Simulation summary

When MgZnTe2 (P-4m2) is calculated with PET-OMAD-S (machine-learned potential), the mean lattice thermal conductivity at 300 K is 10.65 W/(m K), the lattice thermal conductivity across the c axis at 300 K is 11.42 W/(m K), the lattice thermal conductivity along the c axis at 300 K is 9.118 W/(m K) and the mean lattice thermal conductivity at 300 K with a single isotope of each element is 11.01 W/(m K). When L12 NbZn3 is calculated with PET-OMAD-S (machine-learned potential), the bulk modulus is 134 GPa. We ran PBE on CdS (P6_3/mmc) and found that its calculated band gap is 0.5 eV. In experiments on CdS (P63mc), the band gap is 2.42 eV (bulk). When Pt (Fm-3m) (-0.8% uniaxial strain along [110]) is calculated with PBEsol, the phonon-limited resistivity at 300 K is 8 μΩ cm. When unstrained Pt (cubic, Fm-3m) is measured, the resistivity is 10.5 μΩ cm (293 K). When BAl2PAs2 (P3m1) is calculated with PBEsol+D3(BJ), the calculated band gap is 0.6 eV. When berndtite (SnS2) (P-3m1) (ε_biax = +1% in the (0001) plane, all other strains zero) is calculated with GW (G0W0@PBE), the calculated band gap is 1.9 eV. When SnS2 (P-3m1) is measured, the band gap is 2.1 eV (n-type). We ran PBEsol on rock salt InN (Fm-3m) and found that its shear modulus (Hill average) is 104.8 GPa, its Young's modulus (Hill average) is 263.2 GPa, its elastic constant C11 is 287.9 GPa, its elastic constant C12 is 124.9 GPa, its elastic constant C44 is 124.1 GPa and its Poisson's ratio (Hill average) is 0.255. When CdO (Fm-3m) is calculated with PBEsol (remark: doubtful), the density of states within about 0.2 eV of the Fermi level is 0.046 states/eV per atom. When YScGa2N4 (P4mm) is calculated with HSEsol, the calculated smallest direct gap is 1.497 eV. We ran PBEsol on KCdAs (P4/nmm) and found that its bulk modulus is 30 GPa. We ran LDA on SnGe (P-3m1) and found that its density of states within about 0.2 eV of the Fermi level is 0.240 states/eV per atom and its mean Fermi velocity is 4.892 10⁵ m/s. When RuMg (P-6m2) is calculated with PET-MAD-S 1.6 (machine-learned potential), the volume is 15 Å³/atom.